DD-r2SCAN predicts that a Se-on-O substitution (SeO) in alpha-quartz SiO<sub>2</sub> (net spin 2 μB at charge +2 and 1 μB at charge +1, in a metastable form at charge +1) (remark: the spin is unsure) has a mass-weighted displacement ΔQ between the charge states (+2/+1) of 3.03 amu^½ Å and a largest displacement of an atom between the charge states (+2/+1) of 0.26 Å. ωB97X-D3(BJ) predicts that gaseous Hf(NMe2)(OH)3⁺ (doublet, cation of: (dimethylamido)trihydroxohafnium) has a zero-point energy of 3.240 eV.